Computed values

When interstitial molecular O2 in amorphous In-Ga-Zn-O with In:Ga:Zn of 1:1:4 is calculated with HISS (remark: a learned potential made the glass; not checked against measurements, and a related check on crystals missed), the standard deviation over sites beside voids of the transition level (0/-2) is 0.15 eV, the standard deviation over sites beside voids of the transition level (0/-1) is 0.21 eV and the standard deviation over sites beside voids of the transition level (-1/-2) is 0.30 eV. When an interstitial O2 molecule in amorphous In-Zn oxide (In:Zn = 1:2) is calculated with DFT-HSE06 (remark: a learned potential made the glass; not checked against measurements, and a related check on crystals missed), the standard deviation over sites beside voids of the transition level (0/-2) is 0.11 eV, the standard deviation over sites beside voids of the transition level (0/-1) is 0.17 eV and the standard deviation over sites beside voids of the transition level (-1/-2) is 0.29 eV. We ran HSE06 (relaxed in HSE06) on a molecule of O2 occupying an interstice of the amorphous In2O3 network (remark: a learned potential made the glass; not checked against measurements, and a related check on crystals missed) and found that its standard deviation over sites beside voids of the transition level (0/-2) is 0.28 eV, its standard deviation over sites beside voids of the transition level (0/-1) is 0.47 eV and its standard deviation over sites beside voids of the transition level (-1/-2) is 0.23 eV. When interstitial O2 in amorphous In-Ga-O (In:Ga = 2:1) is calculated with DFT-HSE06 (remark: a learned potential made the glass; not checked against measurements, and a related check on crystals missed), the standard deviation over sites beside voids of the transition level (0/-2) is 0.36 eV, the standard deviation over sites beside voids of the transition level (0/-1) is 0.47 eV and the standard deviation over sites beside voids of the transition level (-1/-2) is 0.42 eV. We ran DFT-HSE06 on an interstitial O2 molecule in amorphous In-Ga-Zn oxide (In:Ga:Zn = 10:1:1) (remark: a learned potential made the glass; not checked against measurements, and a related check on crystals missed) and found that its standard deviation over sites beside voids of the transition level (0/-2) is 0.18 eV, its standard deviation over sites beside voids of the transition level (0/-1) is 0.18 eV and its standard deviation over sites beside voids of the transition level (-1/-2) is 0.33 eV. When an interstitial O2 molecule in amorphous InGaZnO4 of low density (5.53 g/cm³) is calculated with DFT-r2SCAN (remark: a learned potential made the glass; not checked against measurements, and a related check on crystals missed), the standard deviation over sites beside voids of the transition level (0/-2) is 0.24 eV, the standard deviation over sites beside voids of the transition level (0/-1) is 0.33 eV and the standard deviation over sites beside voids of the transition level (-1/-2) is 0.25 eV. We ran HSE06 (relaxed in HSE06) on interstitial molecular O2 in amorphous In-Ga-Zn-O with In:Ga:Zn of 2:3:1 (remark: a learned potential made the glass; not checked against measurements, and a related check on crystals missed) and found that its standard deviation over sites beside voids of the transition level (0/-2) is 0.16 eV, its standard deviation over sites beside voids of the transition level (0/-1) is 0.23 eV and its standard deviation over sites beside voids of the transition level (-1/-2) is 0.25 eV. We ran DFT-r2SCAN on an interstitial O2 molecule in amorphous In-Ga-Zn oxide (In:Ga:Zn = 3:2:1) (remark: a learned potential made the glass; not checked against measurements, and a related check on crystals missed) and found that its standard deviation over sites beside voids of the transition level (0/-2) is 0.18 eV, its standard deviation over sites beside voids of the transition level (0/-1) is 0.32 eV and its standard deviation over sites beside voids of the transition level (-1/-2) is 0.20 eV. We ran HSE06 (relaxed in HSE06) on interstitial O2 in amorphous In-Ga-O (In:Ga = 1:2) (remark: a learned potential made the glass; not checked against measurements, and a related check on crystals missed) and found that its standard deviation over sites beside voids of the transition level (0/-2) is 0.21 eV, its standard deviation over sites beside voids of the transition level (0/-1) is 0.34 eV and its standard deviation over sites beside voids of the transition level (-1/-2) is 0.18 eV. When interstitial O2 in amorphous In-Zn-O (In:Zn = 2:1) is calculated with HISS (remark: a learned potential made the glass; not checked against measurements, and a related check on crystals missed), the standard deviation over sites beside voids of the transition level (0/-2) is 0.26 eV, the standard deviation over sites beside voids of the transition level (0/-1) is 0.35 eV and the standard deviation over sites beside voids of the transition level (-1/-2) is 0.40 eV. We ran DFT-HSE06 on interstitial molecular O2 in amorphous In-Ga-Zn-O with In:Ga:Zn of 3:1:1 (remark: a learned potential made the glass; not checked against measurements, and a related check on crystals missed) and found that its standard deviation over sites beside voids of the transition level (0/-2) is 0.17 eV, its standard deviation over sites beside voids of the transition level (0/-1) is 0.28 eV and its standard deviation over sites beside voids of the transition level (-1/-2) is 0.19 eV. When interstitial molecular O2 in amorphous In-Ga-Zn-O with In:Ga:Zn of 5:1:3 is calculated with DD-PBE0 (remark: a learned potential made the glass; not checked against measurements, and a related check on crystals missed; the sites that gave a value needn't be typical), the standard deviation over sites beside voids of the transition level (0/-2) is 0.34 eV. When interstitial molecular O2 in amorphous In-Ga-Zn-O with In:Ga:Zn of 2:1:1 is calculated with DFT-HSE06 (remark: a learned potential made the glass; not checked against measurements, and a related check on crystals missed), the standard deviation over sites beside voids of the transition level (0/-2) is 0.29 eV, the standard deviation over sites beside voids of the transition level (0/-1) is 0.33 eV and the standard deviation over sites beside voids of the transition level (-1/-2) is 0.39 eV.